Calculated properties

When two-step (AB) thermal ALD of Rh on single-crystal Rh(100), A = Rh(CH2CHCH2)3, B = N2H4 (doses: 10 Pa for 2 s then 100 Pa for 10 s, with 5 s purges) is calculated with a mean-field microkinetic model on rev-vdW-DF2 (worse than guessing on published processes) (remark: this model missed its lab check; the precursor already loosens a ligand as it lands; the model has no sink for the precursor's carbon, so any that stays limits growth; saturation is unsure, as dense layers rebuild the surface; no growth of Rh, with solid C favoured; that may be false, as this functional puts deposition too far uphill), the net Rh atom uptake per ALD cycle at 100 °C is 0.00 atoms/nm², the net Rh atom uptake per ALD cycle at 200 °C is 0.00 atoms/nm² and the net Rh atom uptake per ALD cycle at 300 °C is 0.0072 atoms/nm².